Simulation summary

| crystal | system | method | result |
|---|---|---|---|
| transition state of the gas-phase ligand exchange MoHCp(CO)3 + Al(CH3)3 → Mo(CH3)Cp(CO)3 + AlH(CH3)2 | singlet path | ωB97X-D3(BJ) | unsigned imaginary frequency νi 317 cm⁻¹; bond length d_Mo–Al of the additional bond between the two reacting species 3.03 Å; Mayer bond order for the additional inter-reactant Mo-Al bond 0.18; q_Hirshfeld (first reactant fragment) 0.30 e |
| SiHCl2CH2CH3 + Zn(C2H5)2 → SiCl2(CH2CH3)2 + ZnH(C2H5) ligand-exchange transition state in the gas phase | singlet path | ωB97X-D3(BJ) | unsigned imaginary frequency νi 117 cm⁻¹; bond length d_Si–Zn of the additional bond between the two reacting species 2.52 Å; Mayer bond order for the additional inter-reactant Si-Zn bond 0.33; q_Hirshfeld (first reactant fragment) -0.19 e |
| gas-phase Zn(C2H5)2 + NH2 → Zn(CH3CH)(C2H5) + NH3 abstraction transition state | doublet path | ωB97X-D3(BJ) | unsigned imaginary frequency νi 1541 cm⁻¹; q_Hirshfeld (first reactant fragment) 0.09 e; net spin population on the first reactant fragment 0.44 |
| RuCl4 + AlI3 → RuCl3I + AlClI2 ligand-exchange transition state in the gas phase | singlet path, step 2 of 2 | ωB97X-D3(BJ) | unsigned imaginary frequency νi 28 cm⁻¹; q_Hirshfeld (first reactant fragment) -0.04 e |
| first-order saddle point on the gas-phase protolysis pathway from CrO2Cl2 + CH3OH to CrO2(CH3O)Cl + HCl | singlet path | ωB97X-D3(BJ) | unsigned imaginary frequency νi 823 cm⁻¹; q_Hirshfeld (first reactant fragment) -0.11 e |
| TaI5 + BCl3 → TaClI4 + BCl2I ligand-exchange transition state in the gas phase | singlet path, step 2 of 2 | ωB97X-D3(BJ) | unsigned imaginary frequency νi 175 cm⁻¹; q_Hirshfeld (first reactant fragment) 0.12 e |
| Ga2O3 model cluster Ga(OH)2(H2O)-OGa(OH)2(H2O) at the first transition state of its gallium–oxygen bond cleavage by HF in aqueous medium | 3 further explicit waters, etchant at 1 mol/L, a path on which the metal first binds the new group; at this point: Ga-F forms | B3LYP-D4/C-PCM | imag. freq. (abs. value) 91 cm⁻¹; ∠(forming bond, bond to LG) 80 ° |
| the transition state of the gas-phase ligand exchange Si(CH3)3(N(CH3)2) + SiCl(CH3)3 → SiCl(CH3)2(N(CH3)2) + Si(CH3)4 | singlet path, step 2 of 2 | ωB97X-D3(BJ) | unsigned imaginary frequency νi 156 cm⁻¹; bond length d_H–Cl of the additional bond between the two reacting species 2.03 Å; Mayer bond order for the additional inter-reactant H-Cl bond 0.17; q_Hirshfeld (first reactant fragment) 0.30 e |